Simulation summary

| compound | symmetry | system | functional | remark | result |
|---|---|---|---|---|---|
| TiCo2Al3 | P4/mmm | (110) surface, 6.0 Å film | HSE06 | doubtful: it includes the strain energy of another functional's geometry | surface energy σ 2.32 J m⁻² |
| ordered In0.875Al0.125P0.25As0.75 | Pmm2 | Sb_{P} (next to 4 In), 1 out of 4 | CAM-B3LYP | - | calculated largest eigenvalue gap in the neighborhood of the Fermi level 3.043 eV; calculated HOMO-LUMO energy gap ΔE_HL 3.043 eV |
| HfTaC2 | P4/nmm | (101) face, 9.0 Å thick | r²SCAN | - | mean NN distance 2.135 Å; slab thickness between the outermost nuclei 8.116 Å; separation of the closest pair of atoms 1.984 Å |
| TaW2Sn | Ama2 | - | vdW-DF-cx | doubtful: it includes the strain energy of another functional's geometry | formation energy 0.18 eV per atom |